[RPBE] As substituting for Si at the coincidence NiSi₂–TiN interface (Si-terminated NiSi₂(111), Ti-terminated TiN(111)), Γ = 1/0.88 atoms/nm², 7:12 interface supercell, twisted by 10.9°, TiN lattice strained -2.8% and -2.8% (remark: not checked against measurements; an idealized interface, with no sites tried inside the TiN): solute segregation energy to the energetically preferred site from a substitutional site in bulk NiSi₂ (negative if bound) = -0.56 eV
[GGA-PBEsol] P replacing Si at the Σ3 (111)[1-10] symmetrical tilt grain boundary in C1 NiSi₂, solute concentration at the boundary of 1 atom/0.88 nm² (remark: not checked against measurements): solute segregation energy to the energetically preferred site from a substitutional site in bulk NiSi₂ (negative if bound) = -0.79 eV
[RPBE] P substituting for Ni at the coincidence interface of Si-terminated NiSi2(111) with O-terminated α-quartz SiO2(0001), Γ = 1/0.88 atoms/nm², 7:4 interface supercell, twisted by 19.1°, SiO₂ lattice strained 2.4% and 2.4% (remark: not checked against measurements; an idealized interface, with no sites tried inside the SiO2; the partner has distorted; may depend strongly on the coverage; the solute relaxes over 1 Å off that site): solute segregation energy to the energetically preferred site from a substitutional site in bulk NiSi₂ (negative if bound) = -1.91 eV